DFT results

Compound  Space group  System  Method  Lowest optical phonon at the zone centre (negative if imaginary) [cm⁻¹]
hafnium titanate  I-4m2  biaxially strained by +0.75% in the (001) plane  PET-MAD-S 1.6 (machine-learned potential)  -171.4
InGa4ScN6  Cm  -  PET-OMAD-S (machine-learned potential)  94.96
Zr₃TiN₄  P4/mmm  -  DFT-PBE  137.5
Tl₂ZnBr₄  P2₁  -  DFT-PBE  23.65
platinum disulfide  P-3m1  -  GFN1-xTB (tight binding)  -246.7
MgCdZnO₃  P3m1  -  MACE-MPA-0 (machine-learned potential)  98.74
CsCl-type LaZn  Pm-3m  biaxially strained by -1% in the (111) plane  DFT (LDA)  114.0
TiHfCN  P4/mmm  -  DFT-PBEsol  223.7
AlGa₂P₂As  Imm2  -  PET-MAD-S 1.6 (machine-learned potential)  89.22
Y₂Sc₃AlN₆  Cm  -  MACE-MPA-0+D3(BJ) (machine-learned potential)  126.9
InGa₂P₂As  P3m1  -  PET-MAD-S 1.6 (machine-learned potential)  49.95
nickel oxide  P4₂/mmc  -  DFT-PBEsol  216.3